Mn3 cluster on H-terminated Si(111) (one H per top Si atom), lowest energy found, reactions with the surface allowed by r²SCAN+rVV10 (remark: this method missed its lab check; it reacts with the surface, and a lower structure may well be missing; its magnetic state differs between methods) => binding energy per atom relative to free atoms (positive = bound) 2.03 eV
tetragonal SrTiO3(001), SrO-ended, hydroxylated and restructured, bearing OH bridged between two Sr as well as lattice OH, with 6.6 HCl nm⁻² adsorbed, periodic surface cell, 1.21 nm² in area by r²SCAN+rVV10 (remark: a rebuilt layer, which a real surface needn't reach; from a provisional projection) => mean ICOHP in the unmodified structure for the back bonds to Sr that remain intact when surface O binds 1 added H and is lifted -1.07 eV, mean post-modification ICOHP of the unbroken back bonds to strontium for a lifted surface oxygen atom bonded to 1 of the added hydrogen atoms -1.10 eV
(101) surface of α-cristobalite SiO2 with 4.9 Q³ silanols/nm², band of the O-H stretch of weakly hydrogen-bonded OH bonded to Si (mixed with the O-H stretch of hydrogen-bonded OH bonded to Hf; one mode per cell) at the reacting site after the step O-HfBr3* + H2O → O-HfBr2(OH)* + HBr (earlier: HfBr4 binds at O-H and loses Br as HBr), computational cell 1.6 nm² in area by r²SCAN+rVV10 (remark: not checked against measurements; the product may have lower forms) => per-cell infrared absorption intensity for light polarized normal to the surface 80 km/mol
H-covered Ge(111) with one adatom bound to each topmost Ge, etch step (*Ge)GeHCl2 + HCl(g) → *GeH + GeHCl3(g) (HCl breaking the last Ge-Ge back bond), simulation box with 1.25 nm² in-plane area by r²SCAN+rVV10 (remark: not checked against measurements) => reactant adsorption energy (negative if bound) -0.24 eV, energy of reaction for infinitely separated reactants and products 0.12 eV, final-state energy relative to the separated reactants (products still adsorbed) -0.15 eV, energy required to desorb the volatile reaction product 0.27 eV
an adlayer of NO on Al-terminated Ni2Al3(10-11), 1.21 nm² cell by r²SCAN+rVV10//rev-vdW-DF2 (remark: not checked against measurements; the surface itself rearranges) => average binding energy per adsorbate at 9.9 per nm², with negative meaning bound -3.59 eV, average binding energy per adsorbate at 10.8 per nm², with negative meaning bound -3.37 eV
adsorbed N atom on RhAl(110) with mixed Al–Rh termination, lowest-energy site at a coverage of 1.3 N/nm² by rev-vdW-DF2 (remark: this method missed its lab check on pure metals) => adsorption energy of N relative to gas-phase NH3 − 3/2 H2 (negative = exothermic) 1.07 eV
Hf_Pt point defect in suspended monolayer 1T-PtSe2 by HSE06 (remark: such sites, shapes and spins missed their lab check) => net spin magnetic moment (q = -1) 1 μ_B, Hf–Se bond length to the nearest neighbor (q = -1) 2.55 Å, net atomic charge of Hf from Bader analysis, charge state -1 2.12 e
ZrC (Fm-3m), Ti migration by the interstitial mechanism by RPBE on r²SCAN geometries (remark: not checked against measurements) => Em (3D) 1.61 eV, transition-state solution energy of Ti, highest saddle, vs. elemental bulk Ti 7.72 eV